Computed values

Calculations on a Ga atom (bonded to 5 O at 1.89 to 1.99 Å) in a-InGaZnO₄ (cooling rate 3 K/ps) (quenched structure 4, no defects) with HSE06 on r2SCAN geometries (remark: such values missed their lab check; a learned potential made the glass) yield a NQCC C_Q for Ga-71 of 15.4 MHz. Calculations on a Ga atom (bonded to 6 O at 1.90 to 2.09 Å) (the higher in coupling of 2 such) in amorphous Ga₂O₃ (quenched structure 1, no defects) with r2SCAN with semicore states (remark: such values missed their lab check; a learned potential made the glass) yield a NQCC C_Q for Ga-71 of 8.8 MHz. With r2SCAN, we obtain for a Ga atom (bonded to 5 O; 3.25 Å from the defect) at interstitial H (charge -1; as H on metal; nearest metals Ga at 1.6 Å, In at 1.9 Å, Ga at 2.7 Å, Zn at 3.1 Å and Ga at 3.2 Å) in amorphous In-Ga-Zn oxide (In:Ga:Zn = 2:2:1) (remark: such values missed their lab check; a learned potential made the glass; usually not the lowest form at this charge) a NQCC C_Q for Ga-71 of -10.3 MHz and an EFG tensor asymmetry of 0.17. Calculations on a Ga atom (bonded to 4 O; 3.83 Å from the defect) at an O vacancy holding one H (charge +1; as H on metal; the missing O was bonded to 2 In and 2 Ga; nearest metals Ga at 1.8 Å, Ga at 2.1 Å, In at 2.5 Å, In at 2.5 Å and Zn at 3.2 Å) in amorphous indium gallium zinc oxide with an atomic ratio of In:Ga:Zn = 4:2:3 with LAK on r2SCAN geometries (remark: such values missed their lab check; a learned potential made the glass; the sign means little, as η is near 1) yield a NQCC C_Q for Ga-71 of -8.2 MHz. Calculations on a Ga atom (bonded to 4 O; 3.63 Å from the defect) at an O vacancy (charge +2; the missing O was bonded to 2 In and 1 Ga; nearest metals Ga at 2.0 Å, In at 2.0 Å, In at 2.9 Å, In at 3.4 Å and Ga at 3.5 Å) in amorphous indium gallium zinc oxide with an atomic ratio of In:Ga:Zn = 1:2:1 with LAK on r2SCAN geometries (remark: such values missed their lab check; a learned potential made the glass; includes a lasting rearrangement of the glass) yield a NQCC C_Q for Ga-71 of 13.7 MHz. Calculations on a Ga atom (bonded to 4 O; 3.93 Å from the defect) at an O vacancy holding two H (charge +2; as one H on metal and a hydroxyl; the missing O was bonded to 2 Ga and 1 Zn; nearest metals Ga at 1.7 Å, Zn at 1.9 Å, Ga at 2.5 Å, Ga at 3.1 Å and In at 3.5 Å) in amorphous indium gallium zinc oxide with an atomic ratio of In:Ga:Zn = 1:3:2 with LAK on r2SCAN geometries (remark: such values missed their lab check; a learned potential made the glass) yield a NQCC C_Q for Ga-71 of 16.5 MHz. Calculations on a Ga atom (bonded to 4 O; to 5 O without the defect; 3.39 Å from the defect) at interstitial H (charge -1; as H on metal; nearest metals Zn at 1.6 Å, In at 2.1 Å, Ga at 2.7 Å, Zn at 2.8 Å and In at 3.2 Å) in amorphous In-Ga-Zn oxide (In:Ga:Zn = 2:1:1) with r2SCAN (remark: such values missed their lab check; a learned potential made the glass; usually not the lowest form at this charge) yield a NQCC C_Q for Ga-71 of 22.8 MHz and an EFG tensor asymmetry of 0.19.